Calculated properties

SiCl adsorbed on Si-terminated hexagonal MoSi2(10-11) by r2SCAN+rVV10//rev-vdW-DF2 (remark: the same calculation in rev-vdW-DF2 missed its lab check) → formation energy relative to SiH4(g), HCl(g) and H2(g) -1.77 eV
CNC(CH2)NC/CoSi(100) with mixed Co/Si termination by r2SCAN+rVV10//rev-vdW-DF2 (remark: the same calculation in rev-vdW-DF2 missed its lab check; the slab's lower magnetic state isn't used) → formation energy relative to CH4(g), NH3(g) and H2(g) 7.51 eV
cyclic CH2CH2CH2CH2CH2CH adsorbed on the Ir(111) surface by RPBE//rev-vdW-DF2 (remark: the same calculation in rev-vdW-DF2 missed its lab check) → formation energy with CH4(g) and H2(g) as reference states 5.80 eV
NiCl adsorbed on Ni(111) by rev-vdW-DF2 (remark: this method missed its lab check) → formation energy E_f with respect to solid nickel and gaseous HCl and H2 -0.22 eV
cyclo[CCHCHCHCHCH] adsorbed on Si-terminated C49-TiSi2(021) (axes a < c < b) by rev-vdW-DF2 (remark: this method missed its lab check) → formation energy with CH4(g) and H2(g) as reference states 5.92 eV
O(ads) on Ru(0001) predosed with C to 3.9 atoms per nm², surface cell area 1.02 nm² by rev-vdW-DF2 (remark: this method missed its lab check on clean surfaces; the layer rearranges into a higher form than its reference, and a lower one may exist; the search may have missed a lower arrangement of the layer) → formation energy with H2O(g) and H2(g) as reference states 0.09 eV, adsorption energy relative to that on the clean surface (positive = destabilized) 0.72 eV
Ge vacancy near the interface of coherently strained Si0.75Ge0.25 on a Si(001) substrate, 4.9 Å into the Si0.75Ge0.25 from interface 1, at a site bonded to 1 Ge + 3 Si, Fermi level at the VBM of Si0.75Ge0.25, against Ge by HISS (remark: one site in one model; not checked against measurements) → ΔH_f (q = +2) 4.41 eV, ΔH_f (q = +1) 4.27 eV, ΔH_f (q = 0) 4.37 eV, ΔH_f (q = -1) 5.04 eV, ΔH_f (q = -2) 6.07 eV
single Rh atom adsorbed on Rh(111) with 7.9 preadsorbed O atoms per nm², surface cell area 1.01 nm² by rev-vdW-DF2 (remark: this method missed its lab check on clean surfaces; the layer rearranges into a higher form than its reference, and a lower one may exist; the search may have missed a lower arrangement of the layer) → formation energy referenced to solid Rh 1.67 eV, adsorption energy relative to that on the clean surface (positive = destabilized) 0.13 eV
N on O's site in amorphous Ga-Zn oxide (Ga:Zn = 1:2), at an O site originally bonded to Ga at 1.85 Å, Zn at 1.97 Å, Zn at 2.02 Å, Zn at 2.12 Å, Fermi level at the conduction band minimum, against ½N2 and ½O2 by HISS (remark: a learned potential made the glass; not checked against measurements, and a related check on crystals missed; one site in one model) → charged-state formation energy (q = +1) 7.17 eV, charged-state formation energy (q = -1) 3.97 eV
oxygen vacancy near the interface of (0001)-oriented Al0.25Ga0.75N with Al2O3, 3.6 Å deep in a-Al2O3 on Ga-face Al0.25Ga0.75N (0001), interface 1, 3 Al neighbours, Fermi level at the Al0.25Ga0.75N valence-band maximum, chemical potential from the O2 molecule by HISS (remark: one site in one model; includes a wider rearrangement of the stack; not converged with the cell's size; not checked against measurements) → ΔH_f (q = +1) 3.04 eV
interstitial H near the interface of Al2O3 on Si(001), 0.2 Å into the Si from interface 2, the lower (001) face of Si against Al2O3, bonded to 1 O at charge +1, bonded to 1 Si at charge -1, Fermi level at the VBM of Si, against H2 molecules by HISS (remark: one site in one model; not checked against measurements) → ΔH_f (q = 0) 1.19 eV, ΔH_f (q = -1) 1.40 eV
nitrogen-on-oxygen substitutional defect in InGaZnO4 (amorphous, 3 K/ps cooling), fourfold O site in the pristine host with Ga at 1.85 Å and Zn at 2.03, 2.07 and 2.09 Å, E_F = E_C, ½N2 and ½O2 as references by r²SCAN (remark: a learned potential made the glass; not checked against measurements, and a related check on crystals missed; a single hole may be bound too weakly; one site in one model; includes a lasting rearrangement of the glass) → charged-state formation energy (q = 0) 4.61 eV
chlorine incorporated in place of oxygen in an amorphous In-Zn-O network (In-to-Zn ratio of 2 to 1), mean over sites, Fermi level at the conduction band minimum, against ½Cl2 and ½O2 by HSE06 (remark: a learned potential made the glass; not checked against measurements; some sites trap no further electrons) → charged-state formation energy (q = +1) 0.99 eV
defect of charge +2 consisting of holes self-trapped as a peroxide in an amorphous oxide of indium, gallium and zinc in the atomic ratio 5:1:6, within a few Å of an O atom contributing to the VBM, initially threefold coordinated by Zn (1.87, 1.87, 1.93 Å), electron chemical potential at the CBM, perfect film as reference by HSE06 (relaxed in HSE06) (remark: a learned potential made the glass; not checked against measurements, and a related check on crystals missed; one site in one model) → charged-state formation energy (q = +2) 2.91 eV
SiHN(CH3)2 adsorbed on Si-terminated CoSi2(111) by RPBE//rev-vdW-DF2 (remark: the same calculation in rev-vdW-DF2 missed its lab check) → E_f (vs. CH4(g), NH3(g), SiH4(g), H2(g)) 1.66 eV
Mo2N(001) slab (β phase, Mo/N termination) with MoO(NH2)Cl4 adsorbed by RPBE//rev-vdW-DF2 (remark: the same calculation in rev-vdW-DF2 missed its lab check; some starts fell apart, so it may be short-lived) → formation energy E_f with respect to solid molybdenum and gaseous HCl, NH3, H2O and H2 -3.26 eV